DFT results

When (POCl3)(Cl2) (Pc) (gap: HSE06, wavelength: 589, thickness: 500) is calculated with r²SCAN+D4 with independent particles and HSE06's gap, at 589 nm, the real part of the refractive index at 589 nm (provided the direct gap exceeds the photon energy) is 1.68 and the birefringence at 589 nm (if below the direct band gap) is 0.162.